harmonic transition-state theory on optB88-vdW//rev-vdW-DF2 gives the reaction CH3OH* → CH3* + OH* on Rh(111) precovered with 9.9 CO per nm² (1.01 nm² cell) (remark: the same calculation in rev-vdW-DF2 missed its lab check on clean surfaces' barriers; the barrier may be too high, as the path starts above the reactants' lowest state) a log10 of the forward rate constant in s⁻¹ (200 °C) of -7.5, a log10 of the forward rate constant in s⁻¹ (300 °C) of -3.8, a log10 of the forward rate constant in s⁻¹ (400 °C) of -1.2, a log10 of the backward rate constant in s⁻¹ (300 °C, per site at unit coverages) of 1.0 and a log10 of the reaction probability per collision from the gas (300 °C, if the layer doesn't block it) of -14.6.